crystal; system; functional; remark; result
gas-phase reaction MoOCl4 + Si(NH2)(OSiH3)3 → MoO(NH2)Cl3 + SiCl(OSiH3)3; "second reactant: a molecular model of an amino group on oxide; surface modeled: silicon oxynitride"; transition-state theory with Eckart tunneling on ωB97M-V//ωB97X-D3(BJ); not checked against measurements; "log10 k_HPL at 100 °C (k in cm³/molecule/s) -20.6; log10 k_HPL at 200 °C (k in cm³/molecule/s) -20.0; log10 k_HPL at 300 °C (k in cm³/molecule/s) -19.6; log10 k_HPL at 400 °C (k in cm³/molecule/s) -19.3"
the gas-phase protolysis Ru(EtCp)(dmpd) + CH3OH → Ru(CH3O)(dmpd) + EtCpH; EtCpH: 1-ethylcyclopentadiene, dmpd: 2,4-dimethylpentadienyl; transition-state theory with Eckart tunneling on ωB97M-V//ωB97X-D3(BJ); this method missed its lab check on rates; "log10 k_HPL at 100 °C (k in cm³/molecule/s) -38.8; log10 k_HPL at 200 °C (k in cm³/molecule/s) -33.7; log10 k_HPL at 300 °C (k in cm³/molecule/s) -30.3; log10 k_HPL at 400 °C (k in cm³/molecule/s) -28.0"
gas-phase ligand exchange Ti(N(CH3)2)4 + Si2H6 → TiH(N(CH3)2)3 + CH3N(CH3)SiH2SiH3; -; transition-state theory with Eckart tunneling on PBE0-D3(BJ)//ωB97X-D3(BJ); not checked against measurements; "log10 k_HPL at 100 °C (k in cm³/molecule/s) -21.3; log10 k_HPL at 200 °C (k in cm³/molecule/s) -20.1; log10 k_HPL at 300 °C (k in cm³/molecule/s) -19.2; log10 k_HPL at 400 °C (k in cm³/molecule/s) -18.6"
the gas-phase reaction HCl + cyclo[NHSiH2NHSiH2] → NH2SiH2NHSiH2Cl; "second reactant: a molecular model of a silazane ring of two Si; surface modeled: silicon nitride"; transition-state theory with Eckart tunneling on PBE0-D3(BJ)//ωB97X-D3(BJ); "not checked against measurements; a structure keeps a stray imaginary mode"; "log10 k_HPL at 100 °C (k in cm³/molecule/s) -15.7; log10 k_HPL at 200 °C (k in cm³/molecule/s) -15.2; log10 k_HPL at 300 °C (k in cm³/molecule/s) -14.9; log10 k_HPL at 400 °C (k in cm³/molecule/s) -14.6"
vapor-phase oxidative addition (OA) step RhCl(PF3) + SiH2Cl2 → Rh(SiH2Cl)Cl2(PF3); -; transition-state theory with Eckart tunneling on CCSD(T)//ωB97X-D3(BJ); "the same calculation in ωB97M-V missed its lab check on rates; in ωB97M-V at 300 °C it's limited by collisions, so only an upper bound; needs a change of spin, so may be far slower; overstated, as the saddle lies below the reactants; may be far slower at low pressure; its basis overbinds saddles with such heavy atoms, so the barrier is probably too low"; "decadic logarithm of the infinite-pressure rate coefficient in cm³ s⁻¹ molecule⁻¹ for the singlet route at 100 °C -9.6; decadic logarithm of the infinite-pressure rate coefficient in cm³ s⁻¹ molecule⁻¹ for the singlet route at 200 °C -9.5; decadic logarithm of the infinite-pressure rate coefficient in cm³ s⁻¹ molecule⁻¹ for the singlet route at 300 °C -9.5; decadic logarithm of the infinite-pressure rate coefficient in cm³ s⁻¹ molecule⁻¹ for the singlet route at 400 °C -9.5"
the gas-phase reaction SiCl3(CH2CH2CH3) + cyclo[OSiH2OSiH2OSiH2OSiH2] → SiCl2(CH2CH2CH3)(OSiH2OSiH2OSiH2OSiH2Cl); "second reactant: a molecular model of a siloxane ring of four Si; surface modeled: silica"; transition-state theory with Eckart tunneling on PBE0-D3(BJ)//ωB97X-D3(BJ); "not checked against measurements; part of the path wasn't followed, so the barrier may be higher"; "log10 k_HPL at 100 °C (k in cm³/molecule/s) -31.9; log10 k_HPL at 200 °C (k in cm³/molecule/s) -28.7; log10 k_HPL at 300 °C (k in cm³/molecule/s) -26.5; log10 k_HPL at 400 °C (k in cm³/molecule/s) -25.0"
the gas-phase reaction CoCp(CO) + SiH3NHSiH3 → CoH(N(SiH3)2)Cp(CO); "second reactant: a molecular model of an imide bridge; surface modeled: silicon nitride"; transition-state theory with Eckart tunneling on PBE0-D3(BJ)//ωB97X-D3(BJ); "not checked against measurements; needs a change of spin, so may be far slower"; "decadic logarithm of the infinite-pressure rate coefficient in cm³ s⁻¹ molecule⁻¹ for the singlet route at 100 °C -28.2; decadic logarithm of the infinite-pressure rate coefficient in cm³ s⁻¹ molecule⁻¹ for the singlet route at 200 °C -25.8; decadic logarithm of the infinite-pressure rate coefficient in cm³ s⁻¹ molecule⁻¹ for the singlet route at 300 °C -24.2; decadic logarithm of the infinite-pressure rate coefficient in cm³ s⁻¹ molecule⁻¹ for the singlet route at 400 °C -23.0"
gas-phase protolysis Al(CH3CH(CH3)O)(CH3)2 + HCOOH → Al(CH3CH(CH3)O)(HCOO)(CH3) + CH4; -; transition-state theory with Eckart tunneling on PW6B95-D3(BJ)//ωB97X-D3(BJ); "the same calculation in ωB97M-V missed its lab check on rates; overstated, as the saddle lies below the reactants"; "log10 k_HPL at 100 °C (k in cm³/molecule/s) -9.4; log10 k_HPL at 200 °C (k in cm³/molecule/s) -9.8; log10 k_HPL at 300 °C (k in cm³/molecule/s) -10.7; log10 k_HPL at 400 °C (k in cm³/molecule/s) -11.4"
the gas-phase oxidative addition Pt(CH3)2 + SiH2Cl2 → Pt(SiH2Cl)(CH3)2Cl; -; transition-state theory with Eckart tunneling on ωB97M-V//ωB97X-D3(BJ); "this method missed its lab check on rates; overstated, as the saddle lies below the reactants; may be far slower at low pressure"; "log10 k_HPL at 100 °C (k in cm³/molecule/s) -9.6; log10 k_HPL at 200 °C (k in cm³/molecule/s) -10.0; log10 k_HPL at 300 °C (k in cm³/molecule/s) -10.7; log10 k_HPL at 400 °C (k in cm³/molecule/s) -11.2"
vapor-phase conversion of MoOCl3 and BH3 into MoH(O)Cl2 and BH2Cl by exchange of ligands; -; transition-state theory with Eckart tunneling on PBE0-D3(BJ)//ωB97X-D3(BJ); "not checked against measurements; in ωB97M-V at 300 °C it's limited by collisions, so only an upper bound; overstated, as the saddle lies below the reactants"; "log10 k_HPL at 100 °C (k in cm³/molecule/s) -9.2; log10 k_HPL at 200 °C (k in cm³/molecule/s) -9.2; log10 k_HPL at 300 °C (k in cm³/molecule/s) -9.1; log10 k_HPL at 400 °C (k in cm³/molecule/s) -9.2"
gas-phase reaction Hf(MeCp)2(CH3)2 + HOSiH2OSiH2OH → Hf(OSiH2OSiH2OH)(MeCp)2(CH3) + CH4; "second reactant: a molecular model of a pair of neighbouring silanols; surface modeled: silica"; transition-state theory with Eckart tunneling on ωB97M-V//ωB97X-D3(BJ); "not checked against measurements; a proton relay through the neighboring OH wasn't searched, and can be far lower; overstated, as the saddle lies below the reactants"; "log10 k_HPL at 100 °C (k in cm³/molecule/s) -17.9; log10 k_HPL at 200 °C (k in cm³/molecule/s) -17.9; log10 k_HPL at 300 °C (k in cm³/molecule/s) -17.9; log10 k_HPL at 400 °C (k in cm³/molecule/s) -17.9"
gas-phase protolysis CoCp(CO)2 + N2H4 → Co(NH2NH)(CO)2 + CpH; -; transition-state theory with Eckart tunneling on PBE0-D3(BJ)//ωB97X-D3(BJ); the same calculation in ωB97M-V missed its lab check on rates; "log10 k_HPL at 100 °C (k in cm³/molecule/s) -33.1; log10 k_HPL at 200 °C (k in cm³/molecule/s) -29.3; log10 k_HPL at 300 °C (k in cm³/molecule/s) -26.7; log10 k_HPL at 400 °C (k in cm³/molecule/s) -24.9"
insertion reaction SiH2Cl2 + SiH2 → SiH2ClSiH2Cl in the gas phase; -; transition-state theory with Eckart tunneling on ωB97M-V//ωB97X-D3(BJ); "this method missed its lab check on rates; overstated, as the saddle lies below the reactants; may be far slower at low pressure"; "log10 k_HPL at 100 °C (k in cm³/molecule/s) -10.3; log10 k_HPL at 200 °C (k in cm³/molecule/s) -11.0; log10 k_HPL at 300 °C (k in cm³/molecule/s) -11.4; log10 k_HPL at 400 °C (k in cm³/molecule/s) -11.7"
vapor-phase oxidative addition (OA) step Mo(CO)5 + SiH2Cl2 → Mo(SiH2Cl)Cl(CO)5; -; transition-state theory with Eckart tunneling on ωB97M-V//ωB97X-D3(BJ); "this method missed its lab check on rates; may be far slower at low pressure"; "log10 k_HPL at 100 °C (k in cm³/molecule/s) -16.9; log10 k_HPL at 200 °C (k in cm³/molecule/s) -16.5; log10 k_HPL at 300 °C (k in cm³/molecule/s) -16.2; log10 k_HPL at 400 °C (k in cm³/molecule/s) -16.0"
the gas-phase addition MoO2F2 + H2 → MoH(O)(OH)F2; -; transition-state theory with Eckart tunneling on ωB97M-V//ωB97X-D3(BJ); "not checked against measurements; may be far slower at low pressure"; "log10 k_HPL at 100 °C (k in cm³/molecule/s) -33.4; log10 k_HPL at 200 °C (k in cm³/molecule/s) -29.1; log10 k_HPL at 300 °C (k in cm³/molecule/s) -26.1; log10 k_HPL at 400 °C (k in cm³/molecule/s) -24.0"
vapor-phase conversion of SiH2Cl2 and AlCl3 into SiHCl3 and AlHCl2 by exchange of ligands; -; transition-state theory with Eckart tunneling on CCSD(T)//ωB97X-D3(BJ); not checked against measurements; "log10 k_HPL at 100 °C (k in cm³/molecule/s) -25.4; log10 k_HPL at 200 °C (k in cm³/molecule/s) -23.2; log10 k_HPL at 300 °C (k in cm³/molecule/s) -21.7; log10 k_HPL at 400 °C (k in cm³/molecule/s) -20.7"